Calculated properties

Calculations on an isolated Sn impurity in NiCo3Si4 (R3) with r²SCAN yield an E_sol(Sn_Si) of 2.18 eV, a heat of solution of tin on the silicon sublattice at the solubility limit of 2.18 eV and a misfit volume of substitutional tin on the silicon sublattice of 9.8 Å3.

With r²SCAN, we obtain for HfRbAsS (R3m) a minimum anti-site pair energy of 3.42 eV.

With r2SCANh, we obtain for LaBa3LiSi2N6 (Cc) an atomic volume of 17.5 Å³/atom.

With r²SCAN, we obtain for a (11-22)-oriented PtSrSb surface (P-6m2) a work function of 3.73 eV.

Calculations on AgBa2O3 (Pbcm) with r²SCAN yield a calculated bandgap energy of 1.31 eV.

With the study of adsorption in HSE06 (starting from r2SCAN's structures), we obtain for a (10-11)-oriented Ga2Ho surface (P6/mmm) a H adsorption energy (HSE06) of -0.50 eV.

Calculations on AlPt5Th (P4/mmm) with r²SCAN yield a magnetic moment per atom of 0.00 μB/atom.

With r²SCAN, we obtain for Ti2TaB4 (Imm2) a bulk modulus B_0 of 261 GPa.

Calculations on Y8AgSc7O32 (Cm) with r²SCAN yield an atomic volume of 11.9 Å³/atom.

Calculations on Hg2OsReHf3 (Cmcm) with r²SCAN yield an energy relative to competing phases of 55 meV atom⁻¹ and a density of states at the Fermi level of 0.48 per eV per atom.

Experimentally, SiO2 (amorphous, fused silica) has a density of 2.21 g/cm³ (298 K). Experimentally, SiO2 (phase not stated) has a cohesive energy of 6.24 eV per atom (atomization enthalpy at 298 K, from measured heats, thermochemical cycle). With r²SCAN, we obtain for SiO2 (I-43m) a crystal density of 1.78 g/cm³, an energy relative to competing phases of 16 meV atom⁻¹ and a cohesive energy of 6.46 eV/atom.

With r²SCAN, we obtain for NbCd2SbO7 (Imma) a calculated bandgap energy of 2.58 eV.